DFT results

Within LDA, CaSO (space group Imm2) is found to have a calculated band gap of 1.14 eV.